DFT results

PET-MAD-S 1.6 (machine-learned potential) gives Ca2PdAuAl2Ge2 in Pm an energy of mixing from CaPdAlGe and CaAuAlGe in the R3m structure of -4.536 meV/atom.